| formula | symmetry | system | functional | result | experiment |
|---|---|---|---|---|---|
| BaVHO2 | P4/mmm | - | r2SCAN meta-GGA | density 5.90 g/cm^3; formation energy ΔE_cp relative to the most competing phases -21 meV per atom; atomisation energy per atom 5.17 eV per atom | - |
| CsFe₄As₄ | Cmmm, orthorhombic | - | r2SCAN meta-GGA | density 4.60 g/cm^3; formation energy ΔE_cp relative to the most competing phases 50 meV per atom; atomisation energy per atom 3.65 eV per atom; DOS(E_F) 0.22 per eV per atom | - |
| NpNi₄Hg | F4̄3m, cubic | - | r2SCAN meta-GGA | density 13.02 g/cm^3; formation energy ΔE_cp relative to the most competing phases -12 meV per atom; atomisation energy per atom 4.12 eV per atom; DOS(E_F) 0.46 per eV per atom | - |
| Rb₂MgBr₄ | I4/mmm, tetragonal | - | r2SCAN meta-GGA | density 3.55 g/cm^3; formation energy ΔE_cp relative to the most competing phases 3 meV per atom; atomisation energy per atom 3.10 eV per atom | - |
| KMoO3 | Pm-3m | - | r2SCAN+U | density 5.01 g/cm^3; formation energy ΔE_cp relative to the most competing phases 62 meV per atom; DOS(E_F) 0.20 per eV per atom | - |
| Co₇Ga₆Ge₂ | R3̄m, rhombohedral | - | r2SCAN meta-GGA | density 8.82 g/cm^3; formation energy ΔE_cp relative to the most competing phases 39 meV per atom; atomisation energy per atom 3.99 eV per atom; DOS(E_F) 0.33 per eV per atom | - |
| BaTi₃Bi₅ | P6/mmm, hexagonal | - | r2SCAN meta-GGA | density 8.39 g/cm^3; atomisation energy per atom 3.51 eV per atom; DOS(E_F) 0.50 per eV per atom | - |
| TiRuOsGe | F4̄3m, cubic | - | r2SCAN meta-GGA | density 12.27 g/cm^3; formation energy ΔE_cp relative to the most competing phases -3 meV per atom; atomisation energy per atom 6.35 eV per atom | - |
| Fe₃SiO₅ | C2/m, monoclinic | - | r2SCAN+U | density 4.83 g/cm^3 | - |
| Mg2RuSn | F-43m | - | r2SCAN meta-GGA | density 6.41 g/cm^3; formation energy ΔE_cp relative to the most competing phases 160 meV per atom; atomisation energy per atom 3.29 eV per atom; DOS(E_F) 0.60 per eV per atom | - |
| Rb₃As₇ | Cm, monoclinic | - | r2SCAN+rVV10 | density 3.65 g/cm^3; formation energy ΔE_cp relative to the most competing phases 52 meV per atom; atomisation energy per atom 2.79 eV per atom | - |
| NbNiGa | Cmcm | - | DFT (PBE) | density 8.63 g/cm^3; formation energy ΔE_cp relative to the most competing phases -17 meV per atom; atomisation energy per atom 5.17 eV per atom; DOS(E_F) 1.07 per eV per atom | - |
| La2NiMn5O12 | Immm | - | r2SCAN meta-GGA | density 6.09 g/cm^3; formation energy ΔE_cp relative to the most competing phases 84 meV per atom; atomisation energy per atom 5.53 eV per atom; DOS(E_F) 0.11 per eV per atom | - |
| CuF₂ | Pna2₁, orthorhombic | - | r2SCAN meta-GGA | density 4.97 g/cm^3; formation energy ΔE_cp relative to the most competing phases 13 meV per atom; atomisation energy per atom 3.70 eV per atom | CuF2 (P21/c): density = 4.85 g/cm³, cohesive energy = 3.55 eV per atom (heats of formation) |
| LiAlO₂ | I4̄2d, tetragonal | - | r2SCAN meta-GGA | density 2.72 g/cm^3; formation energy ΔE_cp relative to the most competing phases 30 meV per atom; atomisation energy per atom 5.65 eV per atom | LiAlO2 (phase not stated): density = 2.55 g/cm³ |
| TiVS₂ | P3̄m1, trigonal | treated as non-magnetic | r2SCAN meta-GGA | density 4.82 g/cm^3; atomisation energy per atom 5.11 eV per atom; DOS(E_F) 0.65 per eV per atom | - |
| InIr₂PS₃ | Ima2, orthorhombic | - | r2SCAN meta-GGA | density 7.71 g/cm^3; formation energy ΔE_cp relative to the most competing phases 161 meV per atom; atomisation energy per atom 4.68 eV per atom | - |
| SrN | C2/m, monoclinic | - | r2SCAN meta-GGA | density 3.95 g/cm^3; formation energy ΔE_cp relative to the most competing phases -29 meV per atom; atomisation energy per atom 3.97 eV per atom | - |
| CaHfF₆ | P3̄1c, trigonal | - | r2SCAN meta-GGA | density 4.27 g/cm^3; atomisation energy per atom 5.84 eV per atom | - |
| MgAsP | Pna21 | - | r2SCAN meta-GGA | density 2.89 g/cm^3; formation energy ΔE_cp relative to the most competing phases 97 meV per atom; atomisation energy per atom 3.07 eV per atom | - |
| ZrTi₂S₆ | P3̄1m, trigonal | - | r2SCAN+rVV10 | density 3.41 g/cm^3; formation energy ΔE_cp relative to the most competing phases 18 meV per atom; atomisation energy per atom 5.40 eV per atom | - |
| GeO₂ | F222, orthorhombic | - | DFT (PBE) | density 2.22 g/cm^3; formation energy ΔE_cp relative to the most competing phases 109 meV per atom; atomisation energy per atom 4.81 eV per atom | GeO2 (amorphous, glass): density = 3.65 g/cm³; GeO2 (tetragonal, P42/mnm): cohesive energy = 4.9919 eV per atom (0 K) |
| NaCo₃O₆ | Cm, monoclinic | - | r2SCAN+U | density 4.29 g/cm^3; formation energy ΔE_cp relative to the most competing phases 42 meV per atom | - |
| Li₈Al₃As | I4̄m2, tetragonal | - | DFT (PBE) | density 1.86 g/cm^3; formation energy ΔE_cp relative to the most competing phases 34 meV per atom; atomisation energy per atom 2.51 eV per atom; DOS(E_F) 0.19 per eV per atom | - |